Calculated properties

crystal  symmetry  case  functional  remark  vacancy–solute binding energy, positive for attraction [eV]
NbSi2  P6_222  vacancy-mediated migration of Rh, substitutional on the Nb site, paired with V_Nb  optB86b-vdW on r²SCAN geometries  not checked against measurements  0.31